| compound | space group | system | functional | remark | result |
|---|---|---|---|---|---|
| Ga$_{4}$Pt$_{7}$Co$_{2}$Li$_{3}$ | #129 | - | DFT-PBEsol | the magnetic order is undecided | maximum local magnetic moment 1.67 μB; magnetic polarization J 0.00 T; absolute spin polarisation at the Fermi level 0.00 %; ferromagnetic stabilization energy relative to the lowest competing magnetic order -3 meV per magnetic atom |
| hexagonal Cr$_{5}$Si$_{3}$ | - | - | r2SCAN+rVV10 | - | maximum local magnetic moment 2.76 μB; magnetic polarization J 0.31 T; absolute spin polarisation at the Fermi level 47 %; ferromagnetic stabilization energy relative to the lowest competing magnetic order -133.7 meV per magnetic atom |
| TeSe | #1 | - | r2SCAN+rVV10 | - | mass density 5.69 g/cc; decomposition energy ΔE$_{d}$ (compound minus competing phases) 2 meV atom⁻¹; cohesive energy E$_{c}$ 2.62 eV/atom |
| ScY$_{3}$P$_{4}$ | #160 | - | DFT-r2SCAN | - | mean atomic volume 24 Å³/atom |
| InGaSb4 | Pm | - | r2SCAN+rVV10 | - | mean atomic volume 31 Å³/atom |
| NbSc$_{4}$S$_{8}$ | #166 | (10-11)-oriented surface | DFT-r2SCAN | - | surface energy per unit area 0.4 J/m² |
| ZrGe2N4 | P21/m | - | DFT-r2SCAN | - | calculated bandgap 2.2 eV |
| NiN | #216 | - | DFT-r2SCAN | - | mass density 6.14 g/cc; cohesive energy E$_{c}$ 4.33 eV/atom; DOS(E$_{F}$) 0.694 per eV per atom |
| Mg$_{3}$SbP | #185 | - | HSE06+D3 | - | mean atomic volume 24 Å³/atom |
| Ni$_{3}$MgLi$_{14}$N$_{6}$ | #157 | - | DFT-r2SCAN | the magnetic order is undecided | maximum local magnetic moment 0.54 μB; magnetic polarization J 0.09 T; absolute spin polarisation at the Fermi level 92 %; ferromagnetic stabilization energy relative to the lowest competing magnetic order 1 meV per magnetic atom |
| GaMn$_{2}$ | #139 | - | DFT-r2SCAN | - | mass density 6.85 g/cc; decomposition energy ΔE$_{d}$ (compound minus competing phases) 51 meV atom⁻¹; cohesive energy E$_{c}$ 3.24 eV/atom; DOS(E$_{F}$) 0.82 per eV per atom |
| Ti$_{2}$B$_{2}$O$_{7}$ | #12 | - | DD-r2SCANH | - | calculated bandgap 4.1 eV |